Calculated properties

* Ga2BaSe4 [No. 97]: DFT-r2SCAN formation enthalpy -1.3 eV per atom
* Al2MgKP3 [No. 131]: DFT-r2SCAN formation enthalpy -0.7 eV per atom
* Tl2PtF6 [P-3m1]: DFT-HSE06 formation enthalpy -1.7 eV per atom
* CrKCsI4 [No. 119]: DFT-r2SCAN formation enthalpy -1.2 eV per atom
* Cs2CuF6 [I4/mmm]: DFT-HSE06 formation enthalpy -2.0 eV per atom
* RhMnLi3O5 [No. 12]: DFT-r2SCAN formation enthalpy -1.9 eV per atom
* ScSmSb [No. 139]: DFT-r2SCAN formation enthalpy -1.0 eV per atom
* CrMnNaF6 [No. 102]: DFT-PBE formation enthalpy -2.6 eV per atom
* InAl2P3 [Cmc21]: HSEsol formation enthalpy -0.6 eV per atom
* zirconia [No. 194]: DFT-PBE formation enthalpy -3.3 eV per atom; vs observed: ZrO2 (phase not stated): formation enthalpy -1100.8 kJ/mol (298 K)
* AlMgNaP2 [No. 156]: DFT-HSE06 formation enthalpy -0.7 eV per atom
* Cs3NaPb8O18 [P2/m]: r2SCAN+rVV10 formation enthalpy -1.2 eV per atom
* CeK3F6 [No. 225]: r2SCAN+U formation enthalpy -3.4 eV per atom
* copper iron sulfide [No. 42]: DFT-r2SCAN formation enthalpy -0.5 eV per atom; vs observed: CuFeS2 (chalcopyrite, I-42d): formation enthalpy -194.9 kJ/mol (298.15 K)
* Hf6PtAl2 [P-62m]: DFT-r2SCAN formation enthalpy -0.5 eV per atom
* AlBe2Co4B [No. 139]: DFT-r2SCAN formation enthalpy -0.2 eV per atom